{"compound": "rhombohedral Ag6AsPS6", "space_group": "R3", "method": "SCAN", "remark": "doubtful: it includes the strain energy of another functional's geometry", "mixing energy relative to Ag3AsS3 and Ag3PS3 in the R3c structure [meV/atom]": 0.793}